{"compound": "Pb2ZrTiO6", "space_group": "R3m", "system": "Rh on Pb's site, on the 3a site with 9 O neighbours at a mean 2.77 Å", "method": "r²SCAN", "remark": "the spin is unsure", "local magnetic moment on the Rh atom in charge state +2, within its PAW sphere [μ_B]": 0.62, "local magnetic moment on the Rh atom in charge state 0, within its PAW sphere [μ_B]": 0.70}
{"compound": "ferroelectric LiNbO₃", "system": "Rh dopant on a Nb site", "method": "r²SCAN", "remark": "the spin is unsure", "local magnetic moment on the Rh atom in charge state +1, within its PAW sphere [μ_B]": 1.37, "local magnetic moment on the Rh atom in charge state 0, within its PAW sphere [μ_B]": 1.08, "local magnetic moment on the Rh atom in charge state -1, within its PAW sphere [μ_B]": 0.64}